Simulation summary

Calculations on the (11-20) surface of YCuSi (space group P63/mmc) (10.2 Å film) with r²SCAN yield a work function Φ of 3.9 eV.